{"compound": "K6Si2O7", "space_group": "P21/c", "system": "neutral H interstitial, 30-atom cell", "method": "PBE", "displacement d_max of the most displaced host atom [Å]": 0.247}
{"compound": "vacancy-ordered double perovskite K2PtBr6", "space_group": "Fm-3m", "system": "Se substituting for Br, 1 in 24", "method": "LDA", "average distance from the dopant site to its nearest neighbor [Å]": 2.433, "change in average atomic volume [%]": -0.553}
{"compound": "FeB-type TiSi", "space_group": "Pnma", "method": "PBE", "volume per atom [Å3/atom]": 14.9}
{"compound": "BiHfZn", "space_group": "P4/mmm", "method": "PBEsol", "density of states N(E) averaged over approximately EF ± 0.2 eV [states/eV per atom]": 0.652}
{"compound": "Sn3SeS5", "space_group": "R3", "system": "sheet, 2 layers", "method": "PBE+D3(BJ)", "remark": "doubtful", "electron affinity χ [eV]": 5.33}
{"compound": "SiSn", "space_group": "Imm2", "system": "(100) surface plane, 4.2 Å film, hydrogen-capped", "method": "r²SCAN", "surface energy referenced to the bulk and molecular H₂ [J/m²]": 0.245}
{"compound": "Br₂Cs₃I₂Rb", "space_group": "I4mm", "method": "PET-OMat-S (machine-learned potential)", "volume per atom [Å3/atom]": 45.4}
{"compound": "La₃Pt₂", "space_group": "R-3", "method": "PBEsol", "density of states N(E) averaged over approximately EF ± 0.4 eV [states/eV per atom]": 0.949}